Calculated properties

M08-HX run on TiSnO4 (I-4m2), +4.5% biaxial strain in the (001) plane, other dimensions held finished: calculated band gap = 7.10 eV
HSE06 run on ordered CaCuAs0.5Sb0.5 (Amm2, No. 38) (remark: doubtful) finished: calculated band gap = 0.39 eV
r2SCAN run on RuFeO3 (Amm2, No. 38) (remark: not the ground state) finished: calculated band gap = 0.00 eV
HSE06 run on NaY2AgSe4 (P2/m, No. 10), -3% [010] uniaxial strain finished: calculated band gap = 2.26 eV
DD-r2SCANH run on ZnGa2Se2Te2 (P1, No. 1) finished: calculated band gap = 2.28 eV
rVV10 run on ordered Mg0.4Cd0.2Zn0.4Se (R3m, No. 160), (0001) in-plane biaxial strain of +0.5% finished: calculated band gap = 0.93 eV
DD-r2SCANH run on ordered Ga0.5Al0.5Te0.5S0.5 (P3m1, No. 156) finished: calculated band gap = 1.89 eV
HSE06 run on HfNbV2C4 (Pmm2, No. 25) finished: calculated band gap = 0.00 eV
HSE06 run on Sc3Se2Te2 (C2/m, No. 12) finished: calculated band gap = 0.00 eV
LDA run on Y2HfGa5 (I4mm, No. 107) finished: calculated band gap = 0.00 eV
HISS run on TiMoRu2 (Cmcm, No. 63), using the TiTaRu2 cell parameters finished: calculated band gap = 0.00 eV
rVV10 run on SbS2 (C2/m, No. 12), (001) in-plane biaxial strain of +1% finished: calculated band gap = 0.76 eV